At the GGA-PBE level, PdNiAl4 (space group P4/mmm) shows an enthalpy of formation of -0.42 eV per atom.
At the rev-vdW-DF2 level, PbTiCSn (space group P3m1) shows an enthalpy of formation of 0.14 eV per atom.